Calculated properties

Crystal & Case & Method & Remark & Result \\
\hline
thermal ALD of CuAl2 on Al/Cu-terminated θ-CuAl2(101) from Cu(P(CH3)3)(acac), then AlH(CH3)2 & doses: 10 Pa for 2 s then 100 Pa for 10 s, with 5 s purges, acac: acetylacetonate & a mean-field microkinetic model on optB88-vdW//rev-vdW-DF2 (worse than guessing on published processes) & this model missed its lab check; growth from the precursor alone may be false; the precursor already loosens a ligand as it lands; the model has no sink for the precursor's carbon, so any that stays limits growth; saturation is unsure, as dense layers rebuild the surface; growth, off the film's composition, with solid Al2O3 favoured; the co-reactant alone keeps depositing its own metal & net Al loading per cycle at T = 100 °C 1.2 atoms/nm²; net Cu loading per cycle at T = 100 °C 1.2 atoms/nm² \\
thermal ALD of Ni2Al3 on Al-terminated Ni2Al3(10-11) from Ni(PF3)4, then Al(C2H5)3 & doses: 10 Pa for 2 s then 100 Pa for 10 s, with 5 s purges & a mean-field microkinetic model on RPBE//rev-vdW-DF2 (worse than guessing on published processes) & this model missed its lab check; no growth of Ni2Al3; that may be false, as this functional puts deposition too far uphill & net Al loading per cycle at T = 100 °C 0.0073 atoms/nm²; net Ni loading per cycle at T = 100 °C 0.00 atoms/nm² \\